* MgO [Fm-3m], B on Mg's site next to interstitial H, charge +1, spin 1/2, about Cs symmetry, nucleus: O with 1 H at 1.15 Å and 5 Mg at 2.12 to 2.14 Å, 2.62 Å from the atom with the most spin: PBEsol on HSE06 geometries (remark: this charge is never the stable one) isotropic ¹⁷O hyperfine coupling a -130 MHz, axial ¹⁷O hyperfine coupling b (A∥ = a + 2b) -23.7 MHz, quadrupole coupling eQVzz/h of ¹⁷O -4.54 MHz, net spin on the atom (in its Voronoi cell) 0.147 electrons
* a-Al2O3 with OH coverage of 7.2 nm⁻², surface O atom (bonded to 3 Al, and to Hf of the adsorbate; 1.9 Å below the adsorbate-free surface's top heavy atom) beside intact adsorbed Hf(OiPr)4, areal coverage of 0.45 per square nanometer: HSE06 ΔSCF on r2SCAN+rVV10 geometries (remark: its lab check passed, but had no case like this; one small patch, and a learned potential made the glass; the surface is metastable, as it has a lower form) core-level O 1s binding energy (from the vacuum level of the adsorbate-free surface, calibrated to one measured line) 535.73 eV, core-level O 1s binding-energy shift (relative to the substrate's own line) -0.26 eV
* reaction Ni(CH2CHCH2)(Cp)* → Ni(CH2CHCH2)* + (Cp)* on Al-terminated NiAl(100): rev-vdW-DF2 (remark: this method puts whole depositions too far uphill) reaction energy (each species adsorbed separately) -1.24 eV
* α-quartz GeO2 [P3121, no. 152], N dopant on an O site complexed with a H interstitial (N(O)–H(i)), charge 0, atom: Ge with 3 O at 1.76 Å and 1 N at 1.81 Å, 1.8 Å from the defect: PBEsol ΔSCF on r2SCAN geometries (remark: such values missed their lab check) core-level Ge 2p binding-energy shift (relative to the perfect crystal) -0.23 eV
* monoclinic ZrO2(001) bearing 7.5 bridging OH per nm² (hydroxylated), reaction O-Zr(NMe2)3* + H2O → O-Zr(NMe2)2(OH)* + HNMe2 (co-reactant's ligand exchange; following O-H* + Zr(NMe2)4 → O-Zr(NMe2)3* + HNMe2; the grafted Zr is bonded to two O and one OH of the surface), 1.07 nm² supercell: transition-state theory on r2SCAN+rVV10 (remark: this method missed its lab check on barriers; a higher saddle may lie on the way; a lower path may exist; the barrier may be largely the molecule's release from another site) log10 of the rate constant of crossing the barrier in s⁻¹ (from the adsorbed state, 400 °C) 7.9
* Ge(100)-(2×1):H (one H on each dimer atom) with 4.7 H per nm² replaced by Br, 1.28 nm² surface cell: HSE06//r2SCAN+rVV10 (remark: r2SCAN+rVV10 missed its lab check on level shifts) shift of the vacuum level from the unmodified surface (against the potential deep in the slab) 1.17 eV
* isolated Au adatom on Mo(110) under 1.5% biaxial compressive strain: r2SCAN+rVV10 (remark: this method missed its lab check on metal adatoms) adsorption energy from the free atom (negative if bound) -4.139 eV
* (0001)-oriented AlN with OH (θ = 0.75) and H2O (θ = 0.25) preadsorbed on separate top Al atoms, plus HCl adsorbed at an areal density of 8.0 × 10¹⁴ cm⁻², 1.00 nm² surface cell: HSE06//r2SCAN+rVV10 (remark: a rebuilt layer, which a real surface needn't reach; the polar slab has an unscreened field; the starting surface has a lower form) highest occupied level of the slab's upper half (relative to vacuum) -8.00 eV